{"compound": "Rh2Ge", "space_group": "P-62m", "method": "rSCAN", "E_form [eV atom⁻¹]": -0.38}
{"compound": "C4Hf3W", "space_group": "Pm-3m", "method": "HSE", "remark": "doubtful: it includes the strain energy of another functional's geometry", "E_form [eV atom⁻¹]": -0.76}
{"compound": "AgAlCdSe3", "space_group": "Cm", "method": "GGA-PBEsol", "E_form [eV atom⁻¹]": -0.55}
{"compound": "AuCrSe2", "space_group": "R3m", "method": "LDA", "remark": "doubtful: it includes the strain energy of another functional's geometry", "E_form [eV atom⁻¹]": -0.09}
{"compound": "AgGeY2", "space_group": "Amm2", "method": "AM05", "E_form [eV atom⁻¹]": -0.63}
{"compound": "AlNbO4", "space_group": "F-43m", "method": "SevenNet-0 (machine-learned potential)", "E_form [eV atom⁻¹]": -2.76}
{"compound": "IrAgCuGa", "space_group": "F-43m", "method": "LDA", "E_form [eV atom⁻¹]": -0.06}
{"compound": "Al2BeN4Si", "space_group": "I-42m", "method": "GGA-PBEsol", "E_form [eV atom⁻¹]": -1.39}
{"compound": "BaCaPtGa", "space_group": "R3m", "method": "TM", "remark": "doubtful: it includes the strain energy of another functional's geometry", "E_form [eV atom⁻¹]": -0.56}
{"compound": "F3Li2Rb", "space_group": "Immm", "method": "BLYP", "E_form [eV atom⁻¹]": -2.99}
{"compound": "AlAs2In3P2", "space_group": "Fmm2", "method": "SCAN", "remark": "doubtful: it includes the strain energy of another functional's geometry", "E_form [eV atom⁻¹]": -0.41}
{"compound": "LaO3Sc", "space_group": "Imma", "method": "GGA-PBEsol", "E_form [eV atom⁻¹]": -3.59}
{"compound": "Al3CaSr2", "space_group": "P4/mmm", "method": "revTPSS", "E_form [eV atom⁻¹]": -0.10}
{"compound": "NbPd2", "space_group": "Immm", "method": "r²SCAN", "E_form [eV atom⁻¹]": -0.45}
{"compound": "Cd4STe3", "space_group": "C2/m", "method": "r²SCAN", "E_form [eV atom⁻¹]": -0.46}
{"compound": "AgMgZr", "space_group": "P4/nmm", "method": "AM05", "E_form [eV atom⁻¹]": -0.15}